Computed values

formula	symmetry	case	functional	result
HfGa3	I4/mmm	-	r2SCAN	modulus of rigidity (G) 74.5 GPa; Young's modulus E 183 GPa
monoclinic Ba3P2Se8	P21/c	-	r2SCAN+rVV10	formation enthalpy -1.31 eV/atom
triclinic sodium manganese oxide Na2Mn3O7	P-1	-	r2SCAN	modulus of rigidity (G) 32 GPa; Young's modulus E 84 GPa
orthorhombic intermetallic Sc2Au(001) surface	Pnma	-	r2SCAN	surface energy σ 1.51 J/m2
orthorhombic AlSiP3	Pnma	-	the RPA on a reaction (on r2SCAN's orbitals)	RPA energy release (−ΔE) for the O2 uptake reaction 9.12 eV per molecule
BaNiZn2	Cmcm	(112) surface, no spin	r2SCAN	surface energy σ 0.74 J/m2
orthorhombic thorium chromium boride ThCrB4	Pbam	-	r2SCAN	incompressibility 214 GPa
VW3	Fm-3m	(211) surface	r2SCAN	surface energy σ 3.73 J/m2
zinc-blende BeSe	-	-	r2SCAN's bands and phonons, by Fröhlich's formula	Fröhlich coupling constant α of the more strongly coupled carrier (r2SCAN phonons) 0.5
cubic intermetallic MgAgBi	F-43m	-	the RPA on the bulk modulus (on r2SCAN's orbitals)	bulk modulus in the random-phase approximation 60.3 GPa
tetragonal praseodymium manganese cobalt silicide PrMnCoSi2	I-4m2	-	r2SCAN	modulus of rigidity (G) 84 GPa; Young's modulus E 198 GPa
triclinic MnC4H2N8·6H2O	P-1	-	r2SCAN+rVV10	formation enthalpy -0.54 eV/atom
tetragonal erbium cobalt boride ErCo2B2	I4/mmm	-	r2SCAN	incompressibility 157 GPa
triclinic MnC4N4H20Te2	P-1	-	r2SCAN+rVV10	modulus of rigidity (G) 5 GPa; Young's modulus E 14 GPa
rhombohedral CdHgSeS(11-20) surface	R3m	-	r2SCAN	surface energy σ 0.29 J/m2
triclinic MgSiO3	P-1	-	DD-RSH-CAM	calculated minimum direct energy gap less the fundamental gap with the dielectric-dependent range-separated hybrid DD-RSH-CAM 0.04 eV